Calculated properties

Task: estimate the HSE result for Cd2MnS3 [P63mc] (remark: not the ground state).
Answer: computed VBM–CBM gap 1.9 eV